According to r2SCAN, a Zn atom (neighbours O at 1.95, 1.97, 1.97, 2.12 and 2.37 Å; nearest metal Zn at 2.69 Å; 4.79 Å from the defect) at an O vacancy holding one H (charge 0; as H on metal; the missing O was bonded to 1 Ga and 2 Zn; nearest metals Zn at 1.2 Å, Ga at 1.7 Å, Zn at 2.5 Å, Zn at 3.3 Å and Ga at 3.4 Å) in a-GaZnO (Ga:Zn = 1:2) (remark: not checked against measurements; a learned potential made the glass; it may ionize in a larger cell; the isotropic part lacks core polarization; this form is never the stable one in HSE06) has an isotropic ⁶⁷Zn hyperfine coupling of 18.9 MHz, a principal ⁶⁷Zn hyperfine value (smallest in size) of 17.8 MHz, a principal ⁶⁷Zn hyperfine value (middle in size) of 18.1 MHz and a principal ⁶⁷Zn hyperfine value (largest in size) of 20.8 MHz.

At the HSE06 on r²SCAN geometries level, a Zn atom (neighbours O at 1.87, 2.00 and 2.01 Å; nearest metal In at 2.86 Å; 2.04 Å from the defect) at an O vacancy with one H 3.3 Å away (charge 0; as H on metal; the missing O was bonded to 4 Zn; the metals nearest to the vacant site are In at 1.8 Å, Zn at 2.0 Å, Zn at 2.1 Å, In at 2.5 Å and Zn at 3.4 Å) in a-InZnO (In:Zn = 1:5) (remark: not checked against measurements; a learned potential made the glass; it may ionize in a larger cell; the isotropic part lacks core polarization; this form is never the stable one in HSE06) shows an isotropic ⁶⁷Zn hyperfine coupling of 208 MHz, a principal ⁶⁷Zn hyperfine value (smallest in size) of 199 MHz, a principal ⁶⁷Zn hyperfine value (middle in size) of 199 MHz and a principal ⁶⁷Zn hyperfine value (largest in size) of 226 MHz.

According to LAK on r²SCAN geometries, a Zn atom (neighbours O at 1.89, 2.00, 2.00 and 2.11 Å; nearest metal Ga at 3.11 Å; 5.13 Å from the defect) at an O vacancy holding one H (charge 0; as H on metal; the missing O was bonded to 3 Ga; nearest metals Ga at 2.2 Å, Ga at 2.3 Å, Ga at 2.4 Å, Ga at 2.7 Å and Zn at 3.0 Å) in a-GaZnO (Ga:Zn = 2:1) (remark: not checked against measurements; a learned potential made the glass; the isotropic part lacks core polarization; this form is never the stable one in HSE06) has an isotropic ⁶⁷Zn hyperfine coupling of 16.4 MHz, a principal ⁶⁷Zn hyperfine value (smallest in size) of 16.0 MHz, a principal ⁶⁷Zn hyperfine value (middle in size) of 16.3 MHz and a principal ⁶⁷Zn hyperfine value (largest in size) of 16.9 MHz.

According to HSE06 on r²SCAN geometries, a Zn atom (neighbours O at 1.94, 2.07 and 2.08 Å; nearest metal In at 2.82 Å; 1.66 Å from the defect) with the most spin in its sphere at an O vacancy with one H 3.0 Å away (charge 0; as H on metal; the missing O was bonded to 1 In, 1 Ga and 1 Zn; the metals nearest to the vacant site are Zn at 1.7 Å, In at 2.1 Å, Ga at 2.5 Å, Zn at 3.2 Å and Zn at 3.5 Å) in amorphous InGaZnO$_{4}$ quenched at 270 K/ps (remark: not checked against measurements; a learned potential made the glass; the isotropic part lacks core polarization; this form is never the stable one in HSE06) has an isotropic ⁶⁷Zn hyperfine coupling of 407 MHz, a principal ⁶⁷Zn hyperfine value (smallest in size) of 396 MHz, a principal ⁶⁷Zn hyperfine value (middle in size) of 397 MHz and a principal ⁶⁷Zn hyperfine value (largest in size) of 428 MHz.